PBEsol on HSE06 geometries run on nitrided SiO2 on the 4H-SiC{0001} faces, O vacancy with added 2 H (charge 0; 1.3 Å into the amorphous SiO2 from the interface at the Si face (0001) of 4H-SiC; nearest its centre are Si at 1.4 Å, H at 1.6 Å and O at 1.7 Å) in a stack (remark: atoms' shifts narrowly missed their lab check; one small model of the interface) finished: initial-state Si 2p binding-energy shift caused by the defect (one atom 1.4 Å from the defect's centre) = -0.49 eV, initial-state O 1s binding-energy shift caused by the defect (one atom 1.7 Å from the defect's centre) = -0.02 eV, initial-state O 1s binding-energy shift caused by the defect (one atom 1.8 Å from the defect's centre) = -0.20 eV, initial-state N 1s binding-energy shift caused by the defect (one atom 2.0 Å from the defect's centre) = -0.04 eV, initial-state Si 2p binding-energy shift caused by the defect (one atom 2.5 Å from the defect's centre) = -0.47 eV, initial-state Si 2p binding-energy shift caused by the defect (one atom 2.8 Å from the defect's centre) = -0.02 eV